Computed values

## orthorhombic SrV2O9P2 (001) [Pnma], outermost layer O, subsurface O and VO2P
r²SCAN+U results
filled surface states above valence top: 0.11 eV
tensile surface stress averaged over directions: 0.6 N/m

## tetragonal Bi2Sr5O2 (001) [P4/mmm], outermost layer half a plane of Bi, subsurface 2 Sr
r²SCAN+rVV10 results
filled surface states above valence top: 0.24 eV
empty surface states below conduction bottom: 0.22 eV
tensile surface stress averaged over directions: 0.3 N/m

## monoclinic thallium zinc phosphate (101) [P2_1], outermost layer O, subsurface Tl2O
r²SCAN results
filled surface states above valence top: 0.24 eV
tensile surface stress averaged over directions: 0.0 N/m

## BaMgNiF6 [P-31c], (10-12) surface, ending in 4 F over MgNi
r²SCAN+U results
filled surface states above valence top: 0.38 eV
empty surface states below conduction bottom: 0.53 eV
tensile surface stress averaged over directions: 0.7 N/m

## Ba9La2S12 [C2/m], (110) surface, ending in S over Ba, S, Ba, S and Ba
r²SCAN+rVV10 results
filled surface states above valence top: 0.34 eV
tensile surface stress averaged over directions: 0.2 N/m

## Sr3Ti2O5F4 [I4/mmm], (100) surface, ending in Sr3Ti2O5F4 over Sr3Ti2O5F4
r²SCAN results
filled surface states above valence top: 0.20 eV
tensile surface stress averaged over directions: 0.7 N/m

## trigonal SnCoTeO6 (10-12) [P-31c], outermost layer 2 O, subsurface O
r²SCAN+U results
filled surface states above valence top: 0.71 eV
empty surface states below conduction bottom: 0.16 eV
tensile surface stress averaged over directions: 1.6 N/m

## γ-selenious anhydride (010), outermost layer O, subsurface SeO (out of SeO3), 2 O (out of SeO3), Se, O, Se, 2 O and SeO
r²SCAN+rVV10 results
filled surface states above valence top: 0.68 eV
empty surface states below conduction bottom: 0.20 eV
tensile surface stress averaged over directions: -0.3 N/m

## rhombohedral AlGa3O6 (10-11) [R-3], outermost layer AlO, subsurface O
r²SCAN results
filled surface states above valence top: 0.32 eV
empty surface states below conduction bottom: 0.47 eV
tensile surface stress averaged over directions: -0.3 N/m

## Na3Th(PO4)(P2O7) [P-1], (010) surface, ending in O over half a plane of Na and O
r²SCAN results
filled surface states above valence top: 0.55 eV
empty surface states below conduction bottom: 0.22 eV
tensile surface stress averaged over directions: 1.4 N/m

## Sr3CaMn2O8 [P4mm], (110) surface, ending in half a plane of O over Sr3CaMn2O4
r²SCAN+U results
filled surface states above valence top: 0.44 eV
tensile surface stress averaged over directions: 0.5 N/m

## CaNiP2O7 [P-1], (101) surface, ending in O over Ni
r²SCAN+U results
filled surface states above valence top: 0.40 eV
empty surface states below conduction bottom: 0.27 eV
tensile surface stress averaged over directions: 0.1 N/m

## clinopyroxene zinc metasilicate (110) [C2/c], outermost layer O (out of SiO2), subsurface SiO (out of SiO2) and O
r²SCAN results
filled surface states above valence top: 0.83 eV
empty surface states below conduction bottom: 0.11 eV
tensile surface stress averaged over directions: 0.9 N/m

## cubic IrCaNaH6 (110) [F-43m], outermost layer 2 H, subsurface NaCaIrH2
r²SCAN results
filled surface states above valence top: 0.52 eV
tensile surface stress averaged over directions: 0.0 N/m

## orthorhombic Ga6Ca5O14 (010) [Cmc2_1], outermost layer 2 O (out of CaO2), subsurface O, half a plane of Ga, Ca (out of CaO2) and 2 O
r²SCAN results
filled surface states above valence top: 1.02 eV
empty surface states below conduction bottom: 0.18 eV
tensile surface stress averaged over directions: 0.5 N/m

## monoclinic FeNF2 (401) [C2/m], outermost layer F, subsurface Fe
r²SCAN+U+rVV10 results
filled surface states above valence top: 0.36 eV
empty surface states below conduction bottom: 0.74 eV
tensile surface stress averaged over directions: 0.5 N/m